Computed values

Formula; Case; Functional; Number of gauche torsions along the tails, Ng [per cell]; Mean number of adsorbate–substrate bonds [per molecule]; Mean O_ads–Pt_surf bond length [Å]
clean platinum (111) surface; ordered monolayer of the phosphonic acid C8H19O3P (R-PO(OH)2 → RPO3H* + ½ H2, R = octyl), 3.75 molecules/nm², 1 per cell; rev-vdW-DF2; 0; 2; 2.17